DFT results

| Crystal | System | Functional | Closest manganese–oxygen distance, charge state 0 [angstrom] | Distance of the Mn atom from the lattice site, charge 0 [angstrom] |
|---|---|---|---|---|
| tausonite (SrTiO3) | Mn substituting for Sr (Mn(Sr)) | HSE06 | 2.18 | 0.75 |